Calculated properties

- BaCaRh2Si2 (P4mm, #99): r2SCAN+rVV10 Ba 5d PDOS at EF (states/eV/Ba atom) 0.70, Ca 3d PDOS at EF (states/eV/Ca atom) 0.42, Rh 4d PDOS at EF (states/eV/Rh atom) 0.23, Si 3p PDOS at EF (states/eV/Si atom) 0.27
- HfPtGa5 (P4/mmm, #123): r2SCAN maximum ρλ over the transport axes 20.1 ×10⁻¹⁶ Ω m²
- La4SbAs3 (Pmmm, #47): r2SCAN+rVV10 density of states at the Fermi level 0.037 per eV per atom
- SrLaAgIn (F-43m): r2SCAN optical absorption per unit volume of a small spherical particle in water between 400 and 700 nm 30 μm²/μm³, optical absorption per unit volume of a small spherical particle in water between 700 and 1350 nm 6.7 μm²/μm³
- Li2AgBi3Se6 (C2/m): r2SCAN mh* (∥ b) 0.26 m0, hole effective mass along the c axis 0.34 m0, hole effective mass along a* 6.7 m0
- Pd2Pt2P (Ccc2, #37): r2SCAN unscreened plasma frequency 3.19 eV, Fermi-surface rms average of vF 3.26 ×10⁵ m/s, resistivity–mean free path product (ρλ) 16.8 ×10⁻¹⁶ Ω m², lowest plasma frequency ωp 2.47 eV, maximum plasma frequency 3.70 eV, ρλ product along the best axis 13.2 ×10⁻¹⁶ Ω m²
- Zn4AsNBr2 (I-4, #82): r2SCAN principal component of the electric field gradient at the zinc site -16.0 ×10²¹ V/m², Zn quadrupolar asymmetry parameter ηQ 0.32, magnitude of e²qQ/h at the Zn site 47.1 MHz, highest ν_NQR(Zn) 13.9 MHz, principal component of the electric field gradient at the arsenic site 2.09 ×10²¹ V/m², As quadrupolar asymmetry parameter ηQ 0.00
- AgMgIn2Te4 (Fmm2, #42): r2SCAN+rVV10 maximum ρλ over the transport axes 260 ×10⁻¹⁶ Ω m²